Calculations on Ga substituting for As near the pseudomorphic Al₀.₂₅Ga₀.₇₅As/GaAs(001) interface (interface 1, 0.9 Å into GaAs, 4×Ga coordination) with HSE06 (remark: one site in one model; not converged with the cell's size; this method missed its lab check) yield a vertical trap level above EV of GaAs, charge state 0 → -1 of 0.61 eV, a relaxation energy after the vertical transition from charge 0 to -1 of 0.23 eV, a vertical trap level above EV of GaAs, charge state -1 → 0 of 0.21 eV, a relaxation energy after the vertical transition from charge -1 to 0 of 0.17 eV and a mass-weighted distortion ΔQ (0/-1) of 2.6 amu^½ Å.